Calculated properties

1. monoclinic B4PAsSb2 (space group Pm): GGA-PBE mean distance from the B site to its 4 nearest neighbours 2.162 Å
2. orthorhombic AlNiTi (space group Amm2): MEAM (force field) volume 14.1 Å³/atom
3. orthorhombic HfW2TiSi4 (space group Pmm2), (001) biaxial strain, ε = -1.2%: DFT-LDA longest distance from Hf to its first shell of neighbours 2.979 Å, strain normal to the (001) plane 1.340 %
4. tetragonal TiHf2SiO8 (space group I-4m2): LAK volume 11.6 Å³/atom